Calculated properties

Q: What does DFT (r2SCAN) give for the barium yttrium copper oxide BaYCu₂O₅ (P4/mmm, No. 123) (-2.25% biaxial strain in (001), no Poisson relaxation)?
A: The mean nearest-neighbor separation is 2.056 Å, the shortest Cu nearest-neighbour distance is 1.915 Å and the longest Cu–X distance (X = first-shell neighbor) is 1.996 Å.

Task: estimate the r2SCAN+rVV10 result for a sheet of NiC₂N₂S₂.
Answer: net magnetic moment μ 0.29 Bohr magnetons per atom

Q: What does DFT (PBEsol) give for In₃PAs₂ (I4̄m2, No. 119)?
A: The softest optical mode frequency at q = 0 (negative if unstable) is 48.47 cm⁻¹.

Q: What does DFT (PBE) give for the yttrium zirconium nickel silicide Y₂ZrNi₄Si₆ (I4/mmm, No. 139)?
A: The E_f is -0.67 eV atom⁻¹.

Q: What does mBJ give for Si2ZrO6 (Immm) (remark: doubtful)?
A: The electron band mass is 0.90 m_0.

Q: What does SevenNet-0 (machine-learned potential) give for Ru₂Pt₂GeSi₃ (Pm, No. 6)?
A: The bulk elastic modulus is 118 GPa.

Task: estimate the AM05 result for the barium bismuth antimonide Ba₄BiSb (I4mm, No. 107) (-1% (001) biaxial strain).
Answer: V/N 41.8 Å³/atom

Q: What does revPBE give for PtRuNi2Si4 (Pm)?
A: The E_f is -0.53 eV atom⁻¹.